Calculated properties

HSE06 (relaxed in HSE06) predicts that hydrogen interstitial (H_i) in amorphous In-Ge oxide with In:Ge = 5:1 (simulation cell of 155 atoms, sample ID 2) (remark: a learned potential made the glass; not checked against measurements; the RPA puts such levels lower in energy; corrected for the glass's own relaxation) has a level depth EC − ε(+1/-1) with each charge at its own most stable site (charge -1 limited to the hydride form) of -1.48 eV and a defect level +1/-1 below EC (positive = below the CBM), with each charge state at its minimum-energy site of -0.92 eV.

HSE06 ΔSCF on r2SCAN+rVV10 geometries predicts that a Si atom (in Cl5Si2; bonded to 2 Cl and Si, and to 2 O of the surface) of the adsorbed product of the step O-H* + Si2Cl6 → O-Si(SiCl3)Cl2* + HCl (SiCl3 = trichlorosilyl) on (111) facet of In2O3 in the bixbyite structure, hydroxylated to 3.4 bridging OH per nm² (coverage 0.56 × 10¹⁴ cm⁻²) (remark: its lab check passed, but had no case like this; the product may have lower forms) has a binding energy Eb of the silicon 2p3/2 level with respect to the vacuum level of the surface without adsorbates (calibrated to one measured line) of 106.71 eV.

r2SCAN gives the 9 non-hydroxyl O atoms (those within 4 Å of the defect) at interstitial H (charge +1; as a hydroxyl; nearest metals In at 2.5 Å, In at 2.6 Å, In at 2.8 Å, In at 2.9 Å and Ga at 3.1 Å) in amorphous In-Ga-Zn oxide (In:Ga:Zn = 2:3:1) (remark: not checked against measurements; a learned potential made the glass; without the cell's charged background, about 0.2 eV higher per unit of positive charge) an average O 1s XPS binding-energy shift (initial-state approximation, referenced to the same atoms without the defect) of 0.11 eV.

r2SCAN ΔSCF on r2SCAN+rVV10 geometries gives an O atom (in ClMoO2; bonded to Mo, and to Ti of the surface) of reacted MoO2Cl2 (split into ClMoO2 (on O and Ti) and Cl (on Ti)) on bare (110) surface of rutile TiO2 (coverage 0.87 × 10¹⁴ cm⁻²) (remark: not checked against measurements; other products may be lower) an O 1s binding energy minus that of O bonded to Mo in gaseous MoO2Cl2 of -1.46 eV, an O 1s CLS in the initial-state approximation, relative to O bonded to Mo in isolated MoO2Cl2 molecules of 0.06 eV and an O 1s BE shift due to final-state effects, referenced to O bound to Mo in MoO2Cl2 vapor of -1.52 eV.

r2SCAN ΔSCF on r2SCAN+rVV10 geometries gives an F atom (bonded to Ge of the surface; one of 2 alike) of reacted F2 (split into 2 × F (on Ge)) on germanium (100) surface (2×1) whose dimers each carry one hydrogen atom and one OH group, with all the groups on the same side of the row (coverage 0.78 × 10¹⁴ cm⁻²) (remark: not checked against measurements; other products may be lower) a F 1s core-level shift with respect to F bound to another F in gaseous F2 of -7.62 eV, an initial-state F 1s CLS vs F bonded to F in F2(g) of -4.03 eV and a F 1s final-state shift with respect to F bound to F in gas-phase F2 of -3.59 eV.

RPBE ΔSCF on r2SCAN+rVV10 geometries gives an I atom (bonded to 3 Mo of the surface) of reacted TiI4 (split into I3Ti (on Mo) and I (on Mo)) on clean (110) surface of molybdenum (coverage 0.89 × 10¹⁴ cm⁻²) (remark: not checked against measurements; other products may be lower) a core-level I 3d5/2 binding-energy shift (relative to I bonded to Ti in gaseous titanium tetraiodide, after adding the adsorbate-free surface's work function) of -1.40 eV.

PBEsol on HSE06 geometries predicts that Cl on O's site in cubic Y2O3 in Ia-3 (charge -1, spin 1, about C1 symmetry, nucleus: Y with 5 O at 2.17 to 2.38 Å and 1 Cl at 2.64 Å, 3.96 Å from the atom with the most spin) has a Voronoi atomic spin population ρ of 0.232 electrons.

r2SCAN predicts that Cu diffusion along the coincidence interface of Ru(0001) with O-terminated α-quartz SiO2(0001) (matched at 13:4 surface cells, rotated by 13.9°, SiO2 strained by -0.9% and -0.9%) (remark: this method missed its lab check; an idealized interface) has a diffusion activation energy along [2-1-10], including any defect formation of 1.06 eV, a diffusion activation energy along [01-10], including any defect formation of 1.06 eV, a minimum activation energy over directions, referenced to bulk diffusion of -3.69 eV and an activation energy in the easiest direction minus the bulk value, plus the segregation energy of -4.63 eV.

PBE0-D3(BJ)/SMD//B3LYP-D4 gives the aqueous etch step in which HF2⁻ breaks the Si-O bond of the Ti-silicate cluster SiF3-OTi(OH)3 (associative pathway, 3 additional explicit waters, etchant concentration 1 mol/L) (remark: this method missed its lab check; the change with temperature is unreliable; the metal has fewer neighbors than in many solids, so may react far more easily than its film; the metal may hold too few waters; forms with a further bridge, which can be much lower, were left out) a log10 of the Eyring rate constant per bond (s⁻¹) at 80 °C and 1 M etchant of 5.6.

rev-vdW-DF2 on r2SCAN+rVV10 geometries predicts that the reaction Si-O + NH3 → Si-NH2 + H-O of one molecule with one Si-O bond in CaMgSi2O6 in the amorphous state (minimum from a search over such bonds) (remark: the same calculation in r2SCAN+rVV10 missed its lab check on reaction energies; a learned potential made the glass; the search is unsure in glasses with a metal) has an energy change on reaction, starting from the free gas and the gas-free glass (negative when favoured) of 0.06 eV.

r2SCAN ΔSCF on r2SCAN+rVV10 geometries gives a surface O atom (bonded to H and 2 Zr; donating an H bond to S; 0.1 Å above the adsorbate-free surface's top heavy atom) beside reacted MeSH (split into CH3S (on Zr) and H (on O)) on pristine (-111) facet of m-ZrO2 (coverage 0.75 × 10¹⁴ cm⁻²) (remark: its lab check passed, but had no case like this; other products may be lower) a binding energy Eb of the oxygen 1s level with respect to the vacuum level of the surface without adsorbates (calibrated to one measured line) of 536.49 eV, a ΔEB(O 1s) relative to the substrate line of 1.34 eV, an initial-state contribution to the O 1s core-level shift relative to the substrate peak of 0.35 eV and an O 1s core-level shift from the substrate line (final-state part only) of 0.99 eV.

PBEsol gives Mn_4 cluster adsorbed on Al(111) (minimum-energy configuration found, non-reacted with the surface) (remark: the same calculation in r2SCAN+rVV10 missed its lab check) a −E_form per atom of the adsorbed cluster, relative to isolated adatoms (positive = stable) of 0.68 eV, a detachment energy of one atom to an isolated adatom of 0.74 eV and a per-atom atomization energy of the supported cluster, to free atoms and the bare surface of 3.19 eV.